DFT results

Task: estimate the r2SCAN+rVV10 result for AsFr₂LiS₄ (Cmc2₁).
Answer: calculated smallest direct gap 2.29 eV, calculated Eg^SOC 2.24 eV and calculated min. direct gap (incl. SOC) 2.29 eV

Task: estimate the r2SCAN shifted to the HSE06 gap result for Cd₃Cs₂F₈ (C2/m).
Answer: refractive index n at 8° from [100] (λ = 589 nm) 1.48, refractive index at 589 nm for light polarized nearly perpendicular to the ab plane 1.48 and b-axis refractive index at 589 nm 1.49